Computed values

AsSe2 (P21) was studied in r2SCAN+rVV10, where its bulk modulus B$_{0}$ equals 18 GPa.

Within r²SCAN, tetrasulphur dinitride (P4$_{2}$nm) is found to have a bulk modulus B$_{0}$ of 8 GPa.